| crystal | space group | functional | result |
|---|---|---|---|
| Al2SbTe4 | P4/nnc, no. 126 | r2SCAN+rVV10 | occupied Te 5s band centre relative to the VBM -10.75 eV; number of 5p electrons per tellurium atom in filled states 4.3; occupied Te 5p band centre relative to the VBM -2.33 eV |
| La3AuGeSe7 | P63 | r2SCAN+rVV10 | occupied Ge 4s band centre relative to the VBM -9.53 eV; number of 4p electrons per germanium atom in filled states 2.3; number of 4p electrons per selenium atom in filled states 4.6; occupied Se 4p band centre relative to the VBM -2.28 eV |
| Na2CdPuSe4 | P2/m, no. 10 | r2SCAN+rVV10 | occupied Se 4p band centre relative to the VBM -1.77 eV |
| K2SnHBr5 | Cmc2_1, no. 36 | r2SCAN+rVV10 | occupied H 1s band centre relative to the VBM -6.44 eV; number of 4p electrons per bromine atom in filled states 5.5; occupied Br 4p band centre relative to the VBM -2.34 eV |
| Rb2KUCl6 | C2/m, no. 12 | r2SCAN+U | occupied U 5f band centre relative to the VBM -0.09 eV; number of 3p electrons per chlorine atom in filled states 5.6; occupied Cl 3p band centre relative to the VBM -4.07 eV |
| SrCeAs2 | P6_3/mmc, no. 194 | r2SCAN+rVV10 | occupied As 4p band centre relative to the VBM -1.29 eV |
| Pb5H2Cl12 | P-1, no. 2 | r2SCAN+rVV10 | occupied Cl 3p band centre relative to the VBM -1.68 eV |
| K3Y2CrSe6 | C2/m, no. 12 | r2SCAN+rVV10 | occupied Se 4p band centre relative to the VBM -1.82 eV |
| CsCeSnSe4 | P21/m | r2SCAN+rVV10 | occupied Sn 5s band centre relative to the VBM -8.71 eV; number of 5p electrons per tin atom in filled states 2.1; number of 4p electrons per selenium atom in filled states 4.6; occupied Se 4p band centre relative to the VBM -2.49 eV |
| Tl2ScSbTe4 | P2/m, no. 10 | r2SCAN+rVV10 | occupied Sb 5s band centre relative to the VBM -9.27 eV; number of 5p electrons per antimony atom in filled states 2.7; number of 5s electrons per tellurium atom in filled states 1.8; occupied Te 5s band centre relative to the VBM -11.46 eV; number of 5p electrons per tellurium atom in filled states 4.5; occupied Te 5p band centre relative to the VBM -2.87 eV |
| KPbAsCl6 | P312 | r2SCAN+rVV10 | occupied As 4s band centre relative to the VBM -8.93 eV; number of 4p electrons per arsenic atom in filled states 2.2; number of 3p electrons per chlorine atom in filled states 5.5; occupied Cl 3p band centre relative to the VBM -1.92 eV |
| RbCuHfTe3 | P2_1/m, no. 11 | r2SCAN+rVV10 | occupied Te 5s band centre relative to the VBM -11.47 eV; number of 5p electrons per tellurium atom in filled states 4.7; occupied Te 5p band centre relative to the VBM -3.02 eV |